{"formula": "Pt4AgTiCu4", "sg": "Pmmm, orthorhombic", "xc": "MS-PBEl", "remark": "doubtful: it includes the strain energy of another functional's geometry", "mixing energy relative to Pt4AgCu5 and Pt4AgTi5 in the Pmmm structure [meV atom⁻¹]": -118.2}